First-principles data

[r²SCAN] Sr3Ag2In4 (C2/m): states at the Fermi level = 0.45 per eV per atom
[r²SCAN+U] KAg2NpBr8 (P-1): states at the Fermi level = 0.16 per eV per atom